DFT results

Within DFT-PBEsol, half-Heusler ScNiSb is found to have a lowest optical phonon at the zone centre (negative if imaginary) of 206.3 cm⁻¹.

Within DFT-PBE, As3 Ga1 In2 (I-4m2, #119) is found to have a lowest optical phonon at the zone centre (negative if imaginary) of 49.26 cm⁻¹.